DFT results

* trigonal Al2Ga2N3As [P3m1]: DFT (PBE) theoretical density 4.755 g cm⁻³, avg. NN distance rNN 2.014 Å, a-axis length 3.303 Å, c-axis lattice parameter 11.47 Å, average As-site bond length (4 nearest neighbors) 2.402 Å
* hexagonal BP [P-6m2]: rev-vdW-DF2 theoretical density 2.171 g cm⁻³, avg. NN distance rNN 1.853 Å, a-axis length 3.210 Å, c-axis lattice parameter 7.164 Å, average P-site bond length (3 nearest neighbors) 1.853 Å [experiment: BP (diamond-like, F-43m): density = 2.966 g/cm³]
* Cd4Te3Se [R3m]: DFT (PBEsol) theoretical density 7.272 g cm⁻³, avg. NN distance rNN 2.870 Å, a-axis length 8.391 Å, c-axis lattice parameter 10.24 Å, average Cd-site bond length (6 nearest neighbors) 2.968 Å
* ZrSi5Ge6 [Pmm2]: DFT (PBEsol) theoretical density 4.120 g cm⁻³, avg. NN distance rNN 2.414 Å, a-axis length 3.914 Å, b 12.16 Å, c-axis lattice parameter 5.654 Å, average Zr-site bond length (4 nearest neighbors) 2.638 Å
* trigonal ordered Sn0.5Si0.5O2 [P-3m1]: DFT (PBE) theoretical density 2.611 g cm⁻³, avg. NN distance rNN 1.742 Å, a-axis length 5.582 Å, c-axis lattice parameter 9.937 Å, average Sn-site bond length (4 nearest neighbors) 1.889 Å
* RhS2 [Pa-3]: DFT (PBEsol) theoretical density 6.105 g cm⁻³, avg. NN distance rNN 2.305 Å, a-axis length 5.664 Å, average Rh-site bond length (6 nearest neighbors) 2.365 Å [experiment: a = 5.57 Å (C2 (pyrite type))]
* orthorhombic hafnium zirconium niobium oxide (HfZr2NbO8) [Amm2]: DFT (r2SCAN) theoretical density 7.265 g cm⁻³, avg. NN distance rNN 2.051 Å, a-axis length 3.585 Å, b 7.158 Å, c-axis lattice parameter 10.37 Å, average Nb-site bond length (4 nearest neighbors) 2.031 Å
* tetragonal cadmium magnesium selenide (Cd2MgSe3) [I-4m2]: DFT (PBEsol) theoretical density 4.889 g cm⁻³, avg. NN distance rNN 2.603 Å, a-axis length 4.282 Å, c-axis lattice parameter 18.01 Å, average Mg-site bond length (4 nearest neighbors) 2.572 Å
* orthorhombic TiGeO4 [Cmmm]: DFT (PBEsol) theoretical density 5.143 g cm⁻³, avg. NN distance rNN 1.912 Å, a-axis length 6.403 Å, b 6.429 Å, c-axis lattice parameter 2.894 Å, average Ti-site bond length (6 nearest neighbors) 1.948 Å
* simple cubic Sn: DFT (PBEsol) theoretical density 7.111 g cm⁻³, avg. NN distance rNN 3.026 Å, a-axis length 3.026 Å, average Sn-site bond length (6 nearest neighbors) 3.026 Å [experiment: Sn (white tin, I41/amd): density = 7.3 g/cm³ (293 K)]
* trigonal cesium thallium chloride (CsTlCl2) [P-3m1]: DFT (PBE) theoretical density 4.321 g cm⁻³, avg. NN distance rNN 3.358 Å, a-axis length 4.689 Å, c-axis lattice parameter 8.237 Å, average Cl-site bond length (6 nearest neighbors) 3.404 Å
* rhombohedral GeBi2Se2Te2 [R3m]: rVV10 theoretical density 6.859 g cm⁻³, avg. NN distance rNN 2.982 Å, a-axis length 4.294 Å, c-axis lattice parameter 41.10 Å, average Bi-site bond length (6 nearest neighbors) 3.073 Å
* W2ZrTiN4 [Pmm2]: DFT (PBEsol) theoretical density 11.39 g cm⁻³, avg. NN distance rNN 2.148 Å, a-axis length 3.030 Å, b 4.296 Å, c-axis lattice parameter 6.303 Å, average W-site bond length (6 nearest neighbors) 2.171 Å
* Na2Mn2AsBi [P4mm]: DFT (PBEsol) theoretical density 5.498 g cm⁻³, avg. NN distance rNN 2.771 Å, a-axis length 4.246 Å, c-axis lattice parameter 7.368 Å, average Bi-site bond length (4 nearest neighbors) 2.771 Å
* orthorhombic lead lanthanum niobium oxide (Pb2LaNbO6) [Pmm2]: r²SCAN+rVV10 theoretical density 7.235 g cm⁻³, avg. NN distance rNN 2.082 Å, a-axis length 3.982 Å, b 7.968 Å, c-axis lattice parameter 5.369 Å, average La-site bond length (5 nearest neighbors) 2.318 Å
* tetragonal potassium lanthanum ruthenium sulfide (KLaRu2S6) [P4/mmm]: DFT (PBE) theoretical density 4.580 g cm⁻³, avg. NN distance rNN 2.513 Å, a-axis length 4.650 Å, c-axis lattice parameter 9.599 Å, average S-site bond length (2 nearest neighbors) 2.399 Å